DFT results

At the LAK on r2SCAN geometries level, substitutionally Te-doped InAlP2 (P-4m2, 3.12% of P sites, 6.8×10²⁰ cm⁻³) (ordered alloy, neutral dopants in a periodic supercell, undoped r2SCAN lattice parameters, without SOC) (remark: not checked against measurements) shows a number of conduction electrons per impurity atom of 1.
At the r2SCAN ΔSCF on HSE06 geometries level, a Ga atom (bonded to 3 N at 1.96 to 2.00 Å; 1.9 Å from the defect's centre; 0.9 Å into the Al0.25Ga0.75N from the interface at the N face (000-1) of GaN) at an N vacancy (charge 0; spin moment 1 μB; 1.6 Å into the Al0.25Ga0.75N from the interface at the N face (000-1) of GaN) in a stack of pseudomorphic Al0.25Ga0.75N layer on a GaN(0001) substrate (remark: atoms' shifts narrowly missed their lab check; one small model of the interface; the alloy is an ordered stand-in; the mean of any spin-split line) shows a Ga 2p BE shift vs. the same atom without the defect of -0.32 eV.
According to DFT (LDA), perovskite SrHfO3:In,F (1 In_Hf + 1 F_O per 8 f.u.) (minimum-energy configuration among those sampled, fully optimized, P1 symmetry, a ≤ b ≤ c in pseudocubic notation, monodomain, clamped-cell response at 0 K) (remark: the same calculation in r2SCAN+rVV10 missed its lab check) has an average total (electronic + ionic) dielectric constant of 24.6, an a-axis static dielectric constant of 23.3, a b-axis static k value of 23.5 and a static dielectric constant along c of 27.1.
At the optB88-vdW//rev-vdW-DF2 level, Ru(dmbd)(CO)3(ads) → Ru(CH3C(CH)C(CH2)CH3)(CO)3(ads) + H(ads) on Ru(0001) bearing 3.8 CO per square nanometre (1.59 nm² cell, dmbd: 2,3-dimethylbutadiene) (remark: the same calculation in rev-vdW-DF2 missed its lab check on clean surfaces' barriers) shows a transition-state energy relative to the gas-phase reactant of -3.22 eV.
At the DFT-r2SCAN level, a pair made of a Mg substitutional on Ga and a Ga vacancy in zincblende GaP (charge-state-specific ground-state geometry) (remark: the pair may not be bound; not checked against measurements) shows a lowest eigenvalue of the elastic dipole tensor in charge state -4, with the Fermi level at the VBM (positive for lattice expansion) of -2.8 eV, a middle eigenvalue of the elastic dipole tensor, charge state -4, E_F at the valence band maximum (positive for lattice expansion) of -1.8 eV and a maximum principal elastic dipole, charge -4, E_F − E_VBM = 0 (positive for expansion) of -1.1 eV.
At the TASK level, V_N near the Al2SiO5/GaN(0001) interface (3.5-Å depth in GaN relative to interface 2, (000-1) (N-polar) GaN face adjoining Al2SiO5, bonded to 4 Ga atoms) (remark: one site in one model; the same calculation in HSE06 missed its lab check) shows a thermodynamic charge transition level ε(+1/-1) referenced to the GaN valence band maximum of 2.79 eV.
At the harmonic transition-state theory on rev-vdW-DF2 level, the elementary step RhF6* → RhF5* + F* on Si-covered Rh(111) with 9.9 preadsorbed Si atoms per nm² (in-plane cell area 1.01 nm²) (remark: this method missed its lab check on clean surfaces' barriers; an adsorbed state may be short-lived; it may split as it lands; may be too fast, as any rise to the separated fragments isn't counted; further bonds break past the saddle) shows a log10(k_1/s⁻¹), forward step, T = 200 °C of 12.7, a log10(k_1/s⁻¹), forward step, T = 300 °C of 12.7 and a log10(k_1/s⁻¹), forward step, T = 400 °C of 12.8.
At the HSE06 on r2SCAN geometries level, a Ga atom (bonded to 5 O and 1 H; to 5 O without the defect; 2.10 Å from the defect) at an O vacancy with two H 3.5 and 4.1 Å away (charge 0; as two H on metals; the missing O was bonded to 1 In and 2 Ga; the metals nearest to the vacant site are Ga at 2.0 Å, In at 2.0 Å, Ga at 2.3 Å, In at 3.0 Å and In at 3.5 Å) in a-InGaO (In:Ga = 1:2) (remark: such values missed their lab check; a learned potential made the glass) shows a ⁷¹Ga QCC (C_Q) of -22.1 MHz.
According to HISS + transition-state theory with r2SCAN prefactors, amorphous indium magnesium oxide (In:Mg = 5:1 in atomic ratio) with interstitial hydrogen (structure 4, 145 atoms per cell) (remark: a learned potential made the glass; the activation energy is too high, to judge by measurements on In-Ga-Zn oxides) has an Arrhenius activation energy of the defect diffusivity (q = +1, 100–400 °C) of 1.09 eV and a log10 of the diffusion pre-exponential factor D_0 in cm²/s, charge state +1, 100 to 400 °C of -1.1.
According to HSE06 on r2SCAN geometries, a Zn atom (bonded to 5 O; to 4 O without the defect; 2.37 Å from the defect) at interstitial H (charge +1; as a hydroxyl; nearest metals Zn at 2.4 Å, Zn at 2.4 Å, Zn at 2.4 Å, Ga at 2.6 Å and Zn at 2.8 Å) in a-GaZnO (Ga:Zn = 1:2) (remark: such values missed their lab check; a learned potential made the glass; includes a lasting rearrangement of the glass) has an electric quadrupole interaction constant C_Q(⁶⁷Zn) of -7.6 MHz.
At the ωB97M-V/C-PCM//B3LYP-D4 level, the breaking of the silicon–germanium bond of Si(OH)3-GeH3, a cluster mimicking SiGe, by the F⁻ anion with the NH4⁺ cation in water (1 M pre-complexed etchant, +3 explicit H2O, associative route) (remark: this method missed its lab check; the change with temperature is unreliable; ωB97M-V's barriers for Ge and SiGe are far above those from measured etch rates) shows a decadic logarithm of the Eyring–Polanyi rate per bond in s⁻¹ at 80 °C with the pre-formed etchant complex at 1 mol dm⁻³ of 6.2.
At the RPBE//r2SCAN+rVV10 level, the reaction AsHC(CH3)3* → AsH* + H* + CH2C(CH3)2(g) (β-hydride elimination; the group's β H atom goes to a surface Ge atom that is two bonds from its site) at the two atoms of one dimer (Ge-AsHC(CH3)3 and Ge-H) on clean Ge(001)-(2×1) apart from the reaction site (A = 2.56 nm² per surface cell) (remark: not checked against measurements; a lower path may exist) shows a barrier height of 2.10 eV and a backward barrier from the adsorbed products of 1.47 eV.
At the rev-vdW-DF2 level, the reaction CuCl* → Cu* + Cl* on Al/Cu-terminated θ-CuAl2(101) (remark: it probably has a faster way to split) shows a Cu-Cl bond length in the transition state (breaking bond) of 2.84 angstrom, a TS imaginary mode frequency with a frozen slab (absolute value) of 53 cm-1, a net atomic Bader charges summed over the adsorbate in the transition state of -1.63 e and a zero-point energy correction to the forward activation energy of -0.01 eV.
According to ωB97X-D3(BJ), the transition state of the gas-phase oxygen transfer Ru(cymene) + N2O → RuO(cymene) + N2 (triplet path, step 2 of 2; cymene: p-cymene) has an absolute value of the imaginary frequency of 621 cm-1, a Ru–N distance for the extra bond between the two reactants of 2.23 angstrom, a Mayer bond index of the additional Ru–N bond joining the two reactants of 0.39, a Hirshfeld fragment charge (first reactant) of 0.37 e and an integrated spin density on the atoms of reactant 1 of 1.03.
At the transition-state theory on r2SCAN+rVV10 level, the reaction Si-C + CH3OH → Si-OCH3 + H-C of one molecule with one Si-C bond in amorphous SiBCN with 8% H (modelled as Si28B24N54C8H10) (at one 1.81 Å bond picked as typical, with the attacked Si bonded to 2 N and 2 C, and the leaving C to 2 B and 2 Si at angles of 81°, 104° and 132° to the bond) (remark: not checked against measurements; the glass is a bond-switching model; other bonds change too; rough, as the saddle's unstable mode wasn't resolved; the attacked bond doesn't fully break; no tunnelling or back reaction) shows a log10 of the attempt frequency in s⁻¹ at 25 °C, including the zero-point energy factor of 13.3, a log10 of the attempt frequency in s⁻¹ at 400 °C, including the zero-point energy factor of 12.4 and a log10 of the attempt frequency in s⁻¹ at 900 °C, including the zero-point energy factor of 12.2.
According to RPBE on r2SCAN geometries, vacancy-mediated migration of Ni in MoP (space group P-6m2, hexagonal) (substitutional on the Mo site, paired with a Mo vacancy, chemical potentials limited by the elemental phases or spontaneous vacancy formation, competing compounds neglected) (remark: the same calculation in r2SCAN missed its lab check; diffusion in real samples may be far faster) has an activation energy for diffusion including vacancy formation in the molybdenum-rich limit of 5.51 eV and an activation energy for diffusion including vacancy formation in the phosphorus-rich limit of 4.26 eV.